First-principles data

near-interfacial V_O defect with one N atom added, a-Al2O3 on a-InGaZnO4, 0.7 Å into the a-InGaZnO4 from interface 2 by TASK (remark: one site in one model; the glass itself may hold the carrier; includes a wider rearrangement of the stack; an unsure charge correction; the same calculation in HSE06 missed its lab check) → transition level above valence band of amorphous InGaZnO4 (+3/+1) 0.20 eV
interstitial H near the interface of amorphous SiO2 on amorphous InGaZnO4, 0.9 Å into the amorphous InGaZnO4 from interface 1, bonded to 1 O at charge +1, bonded to 2 Ga at charge -1 by DFT (r2SCAN) (remark: one site in one model; one charge is only metastable; the same calculation in HSE06 missed its lab check) → transition level above valence band of amorphous InGaZnO4 (+1/0) 4.64 eV, transition level above valence band of amorphous InGaZnO4 (+1/-1) 2.74 eV
near-interfacial V_O defect with one S atom added, a-HfO2 on a-InGaZnO4, 0.8 Å into the a-InGaZnO4 from interface 1 by DFT (r2SCAN) (remark: one site in one model; one charge is only metastable; the glass itself may hold the carrier; includes a wider rearrangement of the stack; the same calculation in HSE06 missed its lab check) → transition level above valence band of amorphous InGaZnO4 (+2/+1) 2.41 eV, transition level above valence band of amorphous InGaZnO4 (+2/0) 1.64 eV